## gas-phase reaction MoCl5 + SiH3OH → Mo(OSiH3)Cl4 + HCl, second reactant: a molecular model of a lone silanol, in its smallest model; surface modeled: silica
CCSD(T)//ωB97X-D3(BJ) results
remark: not checked against measurements; its basis overbinds saddles with such heavy atoms, so the barrier is probably too low
enthalpy of activation at 298 K (doublet pathway, from separated reactants): 7.8 kJ mol⁻¹

## amorphous oxide with a metal composition of In:Ga:Zn = 2:1:3, O atom (neighbours In at 2.05 Å (which has 5 O), Zn at 2.16 Å (5 O), In at 2.28 Å (6 O), In at 2.29 Å (6 O)), sample 6, generated by quenching, no defect introduced, smeared by 1 eV, energy axis anchored to the peak position measured for ZnO
r2SCAN with a full core hole results
remark: not checked against measurements; a learned potential made the glass
O K-edge absorption cross section at the 1st of 2 peaks: 0.99 Mb
O K-edge XANES peak height (absolute cross section, 2nd of 2 peaks): 0.82 Mb

## monoclinic HfO2(-111) hydroxylated to 2.3 bridged and 2.3 terminal OH groups/nm², surface O atom (bonded to 2 Hf, and to Ge of the adsorbate; 0.7 Å below the adsorbate-free surface's top heavy atom) beside reacted GeCl4 (split into Cl3Ge (on Hf and O) and Cl (on Hf)), surface coverage 0.76 nm⁻²
r2SCAN+rVV10 results
remark: other products may be lower
shortest O-Hf bond distance: 2.07 Å
maximum bond distance r_max(O–Hf): 2.14 Å
length of the O-Ge bond to the adsorbed species: 1.82 Å

## the Σ3 (112)[1-10] symmetric tilt grain boundary in CsCl-type IrAl, pulled along its normal at 0 K with the lateral lattice held, 40-site bicrystal 4.2 Å across at its narrowest with boundaries 12 Å apart, 450 eV cutoff, strain counted from the clean bicrystal's length, tension positive
r2SCAN results
normal stress at 0% strain: 0.0 GPa
normal stress at 3% strain: 11.1 GPa
normal stress at 6% strain: 19.2 GPa
normal stress at 9% strain: 25.2 GPa
normal stress at 12% strain: 29.4 GPa
normal stress at 13.5% strain: 30.9 GPa